* CdMg2TeSe2 [No. 36]: HSE06 theoretical direct band gap 2.82 eV
* V3CaO8 [No. 12]: HSE06 theoretical direct band gap 2.61 eV
* Mo4Lu2O15 [No. 2]: r2SCAN+U theoretical direct band gap 2.84 eV
* Ag3PSe4 [No. 31]: HSE06 theoretical direct band gap 1.55 eV, theoretical electronic band gap E_g with SOC included 1.41 eV
* hafnium carbodiimide [No. 60]: HSE06 theoretical direct band gap 4.16 eV, theoretical electronic band gap E_g with SOC included 4.12 eV
* MgZnC8O8N12H20Cl4 [No. 2]: HSE06+D3 theoretical direct band gap 6.37 eV, D_calc 1.94 g/cc, formation energy ΔE_cp relative to the most competing phases 23 meV per atom
* CuZnAuSnS4 [I-4]: HSE06 theoretical direct band gap 0.95 eV, theoretical electronic band gap E_g with SOC included 0.88 eV
* Ga(CH2N2)(CH4N2)(CH5PO3N2)2(PO3)(OH)2·H2O [P1]: HSE06+D3 theoretical direct band gap 6.09 eV, theoretical electronic band gap E_g with SOC included 6.05 eV, D_calc 1.99 g/cc, formation energy ΔE_cp relative to the most competing phases 202 meV per atom
* HgAg2SiSe4 [No. 121]: HSE06+D3 theoretical direct band gap 1.10 eV, theoretical electronic band gap E_g with SOC included 1.03 eV, D_calc 6.38 g/cc, formation energy ΔE_cp relative to the most competing phases 27 meV per atom
* Zn3SmP3 [No. 194]: HSE06 (remark: 4f levels left out) theoretical direct band gap 1.79 eV
* kesterite SnZnAg2Te4: HSE06 theoretical direct band gap 0.88 eV, theoretical electronic band gap E_g with SOC included 0.65 eV
* Ga2GeSe [No. 122]: HSE06 theoretical direct band gap 1.27 eV